When Bi2Ru6Ti5 [No. 139] is calculated with r²SCAN, the bulk modulus B is 89 GPa.
When GaNi4Pr [No. 65] is calculated with r²SCAN, the bulk modulus B is 145 GPa.
When Al3CoNi2Y3 [No. 189] is calculated with GGA-PBEsol, the bulk modulus B is 102 GPa.
When Cu2Mg11S12 [No. 164] is calculated with r²SCAN, the bulk modulus B is 81 GPa.
When Ca2PbHfO6 [P21/c] is calculated with GGA-PBEsol, the bulk modulus B is 145 GPa.
When InNi3Sn [No. 166] is calculated with r²SCAN, the bulk modulus B is 125 GPa.
When Al3Hf6Sc2Y [No. 123] is calculated with r²SCAN, the bulk modulus B is 91 GPa.
When InO6TeTl [No. 150] is calculated with r²SCAN, the bulk modulus B is 147 GPa.
We ran r²SCAN on B2CoNb2 [No. 127] and found that its bulk modulus B is 255 GPa.
When NaCuSi3S7 [P31] is calculated with r²SCAN, the bulk modulus B is 39 GPa.
We ran GGA-PBEsol on D019 InNi3 and found that its bulk modulus B is 175 GPa.
When C2TiW [No. 123] is calculated with GGA-PBEsol, the bulk modulus B is 340 GPa.
When Hf2Os3Ge [R-3m] is calculated with r²SCAN, the bulk modulus B is 245 GPa.
When In2Pt3 [No. 194] is calculated with r²SCAN, the bulk modulus B is 145 GPa.
We ran r²SCAN on BeZn2P2 [P42/nmc] and found that its bulk modulus B is 72 GPa.
We ran r²SCAN on YMgPt [P-62m] and found that its bulk modulus B is 91 GPa.
We ran r²SCAN on O4SiV2 [No. 51] and found that its bulk modulus B is 193 GPa.
We ran r²SCAN on ErIr6Zr [No. 123] and found that its bulk modulus B is 260 GPa.
When CTaV [No. 62] is calculated with r²SCAN, the bulk modulus B is 259 GPa.
When Si3Zr [No. 63] is calculated with r²SCAN, the bulk modulus B is 125 GPa.
We ran r²SCAN on Ga2NTi4 [No. 123] and found that its bulk modulus B is 148 GPa.
We ran r²SCAN on CoNi3Si8 [No. 221] and found that its bulk modulus B is 177 GPa.
We ran r²SCAN on BiInMgO6Zn [No. 146] and found that its bulk modulus B is 155 GPa.
We ran r²SCAN on PbMg2O4 [Imma] and found that its bulk modulus B is 131 GPa.
When CaY3Si8 [P-4m2] is calculated with r²SCAN, the bulk modulus B is 82 GPa.
When Al3Mg2Na3S10Zn2 [No. 122] is calculated with r²SCAN, the bulk modulus B is 53 GPa.
We ran r²SCAN on L21 GeRu2V and found that its bulk modulus B is 258 GPa.
When ordered Ta0.5Nb0.5N [No. 187] is calculated with r²SCAN, the bulk modulus B is 347 GPa.
When TeZr3 [No. 38] is calculated with GGA-PBEsol, the bulk modulus B is 97 GPa.
We ran r²SCAN on Al5Mg6Na5S20Zn4 [No. 7] and found that its bulk modulus B is 56 GPa.
We ran r²SCAN on BCuS2 [No. 122] and found that its bulk modulus B is 123 GPa.